InAl3P2SbAs (Cm)
functional: PET-MAD-S 1.6 (machine-learned potential)
vL (polycrystal): 5.343 km/s
aggregate shear-wave velocity VS: 2.981 km/s
Debye temperature from elastic wave velocities: 340.8 K

Al5AuIrLa (Imm2, orthorhombic)
functional: PET-OMAD-S (machine-learned potential)
formation energy: -0.65 eV per atom

Co2NiGa3 (P4/mmm)
functional: HSE06
density of states within about 0.4 eV of the Fermi energy: 0.221 states/eV per atom

Rb2TiF5 (P4/mmm)
functional: WC
density of states within about 0.4 eV of the Fermi energy: 0.326 states/eV per atom
near-EF spin polarization: 99.48 %
max. atomic spin moment ms: 0.887 μB

WNb2TaS8 (P-6m2, hexagonal), Se replacing S (site 3 of 4), 1-in-32 replacement
functional: HSE06+D3(BJ)
remark: doubtful: the cell isn't fully relaxed
density of states within about 0.4 eV of the Fermi energy: 0.359 states/eV per atom

Ba2Ca2PBiO (I4mm, tetragonal), K replacing Ba (6-fold site), 1-in-10 replacement
functional: MS-B86bl
remark: doubtful: it includes the strain energy of another functional's geometry
energy of substitution: 1.67 eV

Pd5La3Si (C2/m, monoclinic), Ni replacing Pd (12-fold site), 1-in-20 replacement
functional: r²SCAN
density of states within about 0.4 eV of the Fermi energy: 0.495 states/eV per atom

PdTeI (P42/mmc, tetragonal)
functional: r²SCAN
remark: doubtful
density of states within about 0.4 eV of the Fermi energy: 0.355 states/eV per atom

AlVO3(100) surface (P21/m, monoclinic), film 4.9 angstroms in thickness
functional: PET-OMat-S (machine-learned potential)
remark: not the ground state
specific surface energy: 1.42 J m-2

Au3Hf2 (P4/nmm, tetragonal)
functional: PET-OMat-S (machine-learned potential)
K0: 147 GPa

Au2Y7Te2 (Imm2, orthorhombic), neutral Y vacancy (next to 3 Te), 33-atom supercell
functional: r²SCAN
density of states within about 0.4 eV of the Fermi energy: 0.901 states/eV per atom

Ca2MnBr6, neutral Ca vacancy in a sheet, 27-atom cell
functional: LDA
ionization potential: 6.99 eV